Computed values

- Cr$_{4}$GaAlC$_{2}$ (P-6m2), (0001) plane strained biaxially by -0.5%: PET-MAD-S 1.6 (machine-learned potential) average volume per atom 11 Å³ per atom
- Hf$_{3}$Al$_{3}$C$_{5}$ (P6$_{3}$/mmc), (10-10) plane strained biaxially by +2%: r2SCAN lattice constant c 27.90 angstrom, density ρ 8.376 g/cm^3, mean NN distance 2.130 angstrom, shortest C nearest-neighbour distance 1.920 angstrom, longest center-to-vertex distance in the C coordination polyhedron 2.380 angstrom, ε$_{zz}$ (z normal to the (10-10) plane) -0.899 %
- IrNi$_{3}$Ge$_{2}$Si$_{2}$ (Pm), (001) plane strained biaxially by +1%: MACE-MPA-0 (machine-learned potential) average volume per atom 14 Å³ per atom
- Hf$_{2}$WTi$_{2}$N$_{5}$ (Imm2): LDA (remark: doubtful: it includes the strain energy of another functional's geometry) formation energy from the elements -2.0 eV per atom